Tersoff (force field) gives orthorhombic tridymite (SiO2) [C2221] (under biaxial strain of +0.5% in the (001) plane) an E(ε) − E(0) of 0.350 meV/atom and an average in-plane stress (σ_xx + σ_yy)/2 (tensile > 0) of 0.718 GPa.
PET-MAD-S 1.6+D3(BJ) (machine-learned potential) predicts that WSTe [R3m] (under biaxial strain of -0.5% in the (0001) plane) has an E(ε) − E(0) of 0.668 meV/atom and an average in-plane stress (σ_xx + σ_yy)/2 (tensile > 0) of -1.032 GPa.
LDA predicts that B3 BeS (-2% [110] uniaxial strain) has an E(ε) − E(0) of 3.332 meV/atom and a uniaxial stress σ (positive in tension) of -3.714 GPa.
PBEsol+D3 predicts that NaGaAs [C2/m] (shear strain of +3.38% between the [001] and [010] directions) has an E(ε) − E(0) of 0.385 meV/atom and a shear stress σ_s of 0.154 GPa.
r2SCAN+D4 gives NaLiCdO2 [P3m1] (+3% biaxial strain in the (11-20) plane) an E(ε) − E(0) of 8.491 meV/atom and an average in-plane stress (σ_xx + σ_yy)/2 (tensile > 0) of 3.580 GPa.
rVV10 gives CdSn2I6 [C2/m] (-1% [100] uniaxial strain) an E(ε) − E(0) of 0.215 meV/atom and a uniaxial stress σ (positive in tension) of -0.158 GPa.
GFN1-xTB (tight binding) predicts that InGa3N4 [P-43m] (-1% [110] uniaxial strain) has an E(ε) − E(0) of 0.520 meV/atom and a uniaxial stress σ (positive in tension) of -1.235 GPa.
LDA gives chalcopyrite CdGeP2 (under biaxial strain of -1% in the (001) plane) an E(ε) − E(0) of 1.559 meV/atom and an average in-plane stress (σ_xx + σ_yy)/2 (tensile > 0) of -1.089 GPa.
PBEsol predicts that Ag4Au2TaNbS8 [P-4m2] (under biaxial strain of -1% in the (001) plane) has an E(ε) − E(0) of 1.206 meV/atom and an average in-plane stress (σ_xx + σ_yy)/2 (tensile > 0) of -0.763 GPa.
rVV10 predicts that rhombohedral Sb2Te3 [R-3m] (shear strain of +3.6% between the [11-20] and [0001] directions) has an E(ε) − E(0) of 3.662 meV/atom and a shear stress σ_s of 0.930 GPa.
MS-PBEl gives YScIn2N4 [P4/mmm] (under biaxial strain of +1.2% in the (001) plane) an E(ε) − E(0) of 2.710 meV/atom and an average in-plane stress (σ_xx + σ_yy)/2 (tensile > 0) of 3.363 GPa.
HSE06 predicts that Mn2Ge [P63/mmc] (+0.5% biaxial strain in the (0001) plane) (remark: doubtful) has an E(ε) − E(0) of 0.476 meV/atom and an average in-plane stress (σ_xx + σ_yy)/2 (tensile > 0) of 0.921 GPa.
PBEsol gives LuInSe2 [R3m] (+1% (0001) biaxial strain, out-of-plane dimension fixed) an E(ε) − E(0) of 1.525 meV/atom and an average in-plane stress (σ_xx + σ_yy)/2 (tensile > 0) of 0.913 GPa.
rev-vdW-DF2 predicts that NaCl-type SrO (-2.4% [111] uniaxial strain) has an E(ε) − E(0) of 4.280 meV/atom and a uniaxial stress σ (positive in tension) of -3.182 GPa.
HISS predicts that Cu2GeS2Se [Imm2] (under biaxial strain of -0.5% in the (001) plane) has an E(ε) − E(0) of 0.303 meV/atom and an average in-plane stress (σ_xx + σ_yy)/2 (tensile > 0) of -0.500 GPa.
rigid-ion Morse (force field) predicts that TiGeSi2O8 [Immm] (under biaxial strain of +1.6% in the (001) plane) has an E(ε) − E(0) of 9.437 meV/atom and an average in-plane stress (σ_xx + σ_yy)/2 (tensile > 0) of 10.06 GPa.
SevenNet-l3i5 (machine-learned potential) predicts that CaCu2SiS4 [I-42m] (-0.8% uniaxial strain along [100]) has an E(ε) − E(0) of 0.165 meV/atom and a uniaxial stress σ (positive in tension) of -0.316 GPa.
LDA predicts that Sc3AsS2Se4 [Cm] (+1.5% [010] uniaxial strain) has an E(ε) − E(0) of 1.626 meV/atom and a uniaxial stress σ (positive in tension) of 1.618 GPa.
PBEsol gives Sr5MgS6 [C2/m] (+2.4% [010] uniaxial strain, lateral dimensions fixed) an E(ε) − E(0) of 4.207 meV/atom and a uniaxial stress σ (positive in tension) of 2.187 GPa.
PBEsol+D3 gives MgHgZnCdTe4 [Cm] (under biaxial strain of -1% in the (010) plane) an E(ε) − E(0) of 1.113 meV/atom and an average in-plane stress (σ_xx + σ_yy)/2 (tensile > 0) of -0.545 GPa.
r2SCAN gives KAuO2 [Cmcm] (under biaxial strain of -0.75% in the (001) plane) an E(ε) − E(0) of 0.472 meV/atom and an average in-plane stress (σ_xx + σ_yy)/2 (tensile > 0) of -0.537 GPa.
r2SCAN gives zircon (ZrSiO4) (under biaxial strain of +1% in the (110) plane) an E(ε) − E(0) of 2.081 meV/atom and an average in-plane stress (σ_xx + σ_yy)/2 (tensile > 0) of 3.243 GPa.
GAM predicts that cubic BAs [F-43m] (+3.38% shear strain between [110] and [001]) has an E(ε) − E(0) of 7.769 meV/atom and a shear stress σ_s of 5.355 GPa.
r2SCAN+D3(BJ) predicts that PbBrI [R-3m] (under biaxial strain of +1% in the (0001) plane) has an E(ε) − E(0) of 0.667 meV/atom and an average in-plane stress (σ_xx + σ_yy)/2 (tensile > 0) of 0.269 GPa.
PBEsol gives MgZn4Se2Te3 [I-4m2] (+2.4% [001] uniaxial strain) an E(ε) − E(0) of 1.771 meV/atom and a uniaxial stress σ (positive in tension) of 0.961 GPa.
PBEsol predicts that Ca2AuO2Br [R-3m] (under biaxial strain of -1.5% in the (0001) plane) has an E(ε) − E(0) of 3.484 meV/atom and an average in-plane stress (σ_xx + σ_yy)/2 (tensile > 0) of -1.953 GPa.
r2SCAN+D3(BJ) gives ZrTe2S6 [C2/m] (-2% biaxial strain in the (001) plane) an E(ε) − E(0) of 4.770 meV/atom and an average in-plane stress (σ_xx + σ_yy)/2 (tensile > 0) of -1.638 GPa.
PET-MAD-S 1.6 (machine-learned potential) gives Ba2Tl2O5 [Ima2] (under biaxial strain of +2.4% in the (001) plane) an E(ε) − E(0) of 8.678 meV/atom and an average in-plane stress (σ_xx + σ_yy)/2 (tensile > 0) of 3.123 GPa.
PBEsol predicts that ferroelectric LiTaO3 (under biaxial strain of -0.8% in the (10-10) plane) has an E(ε) − E(0) of 1.252 meV/atom and an average in-plane stress (σ_xx + σ_yy)/2 (tensile > 0) of -2.393 GPa.
r2SCAN gives BeCu2BrCl3 [Cm] (under biaxial strain of -2.4% in the (010) plane) an E(ε) − E(0) of 3.935 meV/atom and an average in-plane stress (σ_xx + σ_yy)/2 (tensile > 0) of -1.265 GPa.
PET-OMat-S (machine-learned potential) predicts that Ga2AlAs3 [P3m1] (under biaxial strain of +1.2% in the (0001) plane) has an E(ε) − E(0) of 3.111 meV/atom and an average in-plane stress (σ_xx + σ_yy)/2 (tensile > 0) of 1.717 GPa.
EAM (force field) predicts that TiPt6Pd [P4/mmm] (+2% (001) biaxial strain, out-of-plane dimension fixed) has an E(ε) − E(0) of 18.28 meV/atom and an average in-plane stress (σ_xx + σ_yy)/2 (tensile > 0) of 8.938 GPa.